Crystal & Space group & System & Method & Surface energy γ [J/m^2] \\
\hline
V$_2$O$_5$ (vanadium oxide) & C2/m & (0 0 1) slab & r²SCAN+rVV10 & 0.11 \\
As$_2$Rb$_6$S$_4$Se$_3$Te & P-1 & (1 -1 1) slab & r2SCAN meta-GGA & 0.20 \\
Ba$_3$V$_2$O$_8$ (barium vanadium oxide) & R-3m & (11-20) slab & r2SCAN meta-GGA & 0.69 \\
intermetallic Ti$_2$Fe$_3$Al & P6$_3$/mmc & (10-10) slab & r2SCAN meta-GGA & 2.51 \\